Q: What does r2SCAN+rVV10 give for the band of the symmetric N-H stretch of weakly hydrogen-bonded NH2 bonded to Si (2 modes per cell) at the reacting site after the step N-H* + Hf(MeCp)2Me(OMe) → N-Hf(MeCp)2(OMe)* + CH4 on β-Si3N4(0001) with 6.0 NH2 and 6.0 NH per nm² (1.5 nm² cell) (remark: such values missed their lab check in r2SCAN+rVV10; the product may have lower forms)?
A: The intensity-weighted centroid of the harmonic frequencies is 3487 cm^-1 and the harmonic band position after H → D exchange is 2520 cm^-1.